Simulation summary

crystal & space group & functional & result \\
\hline
Ag6Se2S & C2/c & DFT (r2SCAN) & average QTAIM charge of Ag 0.28 e; average QTAIM charge of Se -0.49 e; average QTAIM charge of S -0.67 e \\
Na4PmTb3Te8 & R-3m & r2SCAN+rVV10 & splitting of the top two valence bands 0.00 eV \\
SrHf4Se8 & R-3m & r2SCAN+rVV10 & interband part of Im ε(ω) at a photon energy of 3 eV 4.0; interband part of Im ε(ω) at a photon energy of 5 eV 4.8 \\
Sn5Se4 & P21/c & r2SCAN+rVV10 & splitting of the top two valence bands 0.35 eV \\
Sr2MgBiSb & Cmc21 & r2SCAN+rVV10 shifted to the HSE06 gap & long-wavelength index of refraction 3.03; clamped-ion dielectric permittivity ε(∞) 9.17; 589 nm refractive index 3.85; long-wavelength birefringence 0.010; birefringence at 589 nm 0.083; photon energy at which the direct absorption coefficient reaches 1 μm⁻¹ 1.61 eV \\
LaFe4Sb12 & Im-3 & DFT (r2SCAN) & La-site V_zz 0.00 ×10²¹ V/m²; Fe-site V_zz 4.01 ×10²¹ V/m²; EFG asymmetry parameter η at the Fe site 0.00; Sb-site V_zz -17.9 ×10²¹ V/m²; EFG asymmetry parameter η at the Sb site 0.39; magnitude of e²qQ/h at the Sb site 235 MHz \\
Cs2ZnI2Br2 & Ama2 & r2SCAN+rVV10 & average Bader volume per Cs atom 40.2 Å^3; average Bader volume per Zn atom 14.6 Å^3; average Bader volume per I atom 56.4 Å^3; average Bader volume per Br atom 40.9 Å^3 \\
SnAs2O4 & P21/c & DFT (r2SCAN) & effective mass of electrons 1.20 m_0 \\
Tl2MoBr6 & I4/m & r2SCAN+U+rVV10 & slope of E_g versus pressure -121 meV/GPa; theoretical change in band gap per unit volumetric strain 2.66 eV; theoretical hydrostatic deformation potential of the lowest direct gap (dE/d ln V) 1.86 eV; d ln M/d ln V 0.05; incompressibility K 22.0 GPa \\
TiNi9Ga2 & P4/mmm & DFT (r2SCAN) & average QTAIM charge of Ti 1.45 e; average QTAIM charge of Ni -0.26 e; average QTAIM charge of Ga 0.45 e \\
alluaudite-like Na3In2(PO4)3 & - & DFT (r2SCAN) & In-site V_zz -7.03 ×10²¹ V/m²; EFG asymmetry parameter η at the In site 0.25; magnitude of e²qQ/h at the In site 131 MHz; highest NQR transition frequency for In 21.8 MHz \\
Rb2BaTa2O7 & I4/mmm & DFT (r2SCAN) & electron effective mass m_n* (density of states) 1.1 m_0; effective density of states for electrons at T = 300 K 3.1e+19 cm⁻³; ΔE to next CB 0.08 eV; effective hole mass 3.8 m_0; valence band DOS mass 7.0 m_0; N_v at 300 K 4.7e+20 cm⁻³ \\
La3Mn2Sn7 & Cmmm & DFT (r2SCAN) & La 5d electron count per atom (filled states) 2.2; occupied La 5d band centre relative to E_F -2.37 eV; La 4f electron count per atom (filled states) 0.2; occupied La 4f band centre relative to E_F -1.30 eV; Mn 3d electron count per atom (filled states) 5.7; occupied Mn 3d band centre relative to E_F -2.97 eV \\
CuS2O6F2 & P-1 & r2SCAN+rVV10 & N_v at 300 K 1.2e+21 cm⁻³; VB1–VB2 splitting in the spin channel of the VBM 0.54 eV \\
RbCeTe4 & P4/nbm & hybrid DFT (HSE06) & theoretical VBM–CBM gap 1.00 eV \\
AgSbO3 & C2/m & r2SCAN shifted to the HSE06 gap & long-wavelength index of refraction 1.99; clamped-ion dielectric permittivity ε(∞) 3.96; 589 nm refractive index 2.06; long-wavelength birefringence 0.040; birefringence at 589 nm 0.024; photon energy at which the direct absorption coefficient reaches 1 μm⁻¹ 2.49 eV \\